DFT results

rhombohedral PbMnI4 (R-3m, rhombohedral), chlorine on the iodine site (Cl_I) (next to 3 Mn), sublattice concentration 1/16 | MACE-MPA-0+D3(BJ) (machine-learned potential) | substitution energy -0.54 eV
trigonal Al3Sb2As (P3m1, trigonal), mercury on the aluminum site (Hg_Al) (next to 1 As and 3 Sb), sublattice concentration 1/12 | GGA-PBEsol | substitution energy 1.00 eV